Calculated properties

| crystal | symmetry | functional | polycrystalline longitudinal elastic wave velocity vl [km s⁻¹] | S-wave velocity of the polycrystalline material [km s⁻¹] | ΘD (elastic) [K] |
|---|---|---|---|---|---|
| Al₃Fe | Pm-3m | MACE-MPA-0 (machine-learned potential) | 6.983 | 3.596 | 497.8 |